When an O vacancy (charge +1; the missing O was bonded to 2 Ga and 1 Zn; nearest metals Ga at 1.8 Å, Ga at 2.0 Å, Zn at 2.5 Å, Zn at 3.1 Å and In at 3.3 Å) in amorphous phase of InGaZnO4 (270 K/ps quench) is calculated with LAK on r2SCAN geometries (remark: not checked against measurements; a learned potential made the glass; this form is never the stable one in HSE06), the RMS field spread σB of the whole In, Ga and H EPR hyperfine pattern about its center of gravity is 50.6 mT, the rms EPR linewidth ΔB_rms (whole pattern, In, Ga and H hyperfine structure, top-contributing nucleus left out) is 34.9 mT and the spin participation ratio (as a fraction of a cell of about 170 atoms) is 0.058.
We ran HSE06 on r2SCAN geometries on an O vacancy (charge +1; the missing O was bonded to 2 Ga and 1 Zn; nearest metals Ga at 1.6 Å, Zn at 2.0 Å, Ga at 2.5 Å, Ga at 2.8 Å and Ga at 3.2 Å) in gallium zinc oxide (amorphous, 5 Ga per 1 Zn) (remark: not checked against measurements; a learned potential made the glass; this form is never the stable one in HSE06) and found that its RMS field spread σB of the whole In, Ga and H EPR hyperfine pattern about its center of gravity is 119.3 mT, its rms EPR linewidth ΔB_rms (whole pattern, In, Ga and H hyperfine structure, top-contributing nucleus left out) is 5.8 mT and its spin participation ratio (as a fraction of a cell of about 170 atoms) is 0.023.
We ran DFT-r2SCAN on an O vacancy (charge +1; the missing O was bonded to 1 In, 2 Ga and 1 Zn; nearest metals Ga at 1.7 Å, Zn at 2.2 Å, In at 2.6 Å, Ga at 2.8 Å and Ga at 3.1 Å) in amorphous multicomponent oxide with In, Ga and Zn cations in a mole ratio of 1:3:6 (remark: not checked against measurements; a learned potential made the glass; this form is never the stable one in HSE06) and found that its RMS field spread σB of the whole In, Ga and H EPR hyperfine pattern about its center of gravity is 91.9 mT, its rms EPR linewidth ΔB_rms (whole pattern, In, Ga and H hyperfine structure, top-contributing nucleus left out) is 7.6 mT and its spin participation ratio (as a fraction of a cell of about 150 atoms) is 0.042.
When an O vacancy (charge +1; the missing O was bonded to 2 Ga and 1 Zn; nearest metals Ga at 1.7 Å, Ga at 1.7 Å, Zn at 2.6 Å, Ga at 3.3 Å and Zn at 3.5 Å) in amorphous In-Ga-Zn oxide (In:Ga:Zn = 1:3:2) is calculated with LAK on r2SCAN geometries (remark: not checked against measurements; a learned potential made the glass; this form is never the stable one in HSE06), the RMS field spread σB of the whole In, Ga and H EPR hyperfine pattern about its center of gravity is 84.9 mT, the rms EPR linewidth ΔB_rms (whole pattern, In, Ga and H hyperfine structure, top-contributing nucleus left out) is 16.0 mT and the spin participation ratio (as a fraction of a cell of about 170 atoms) is 0.038.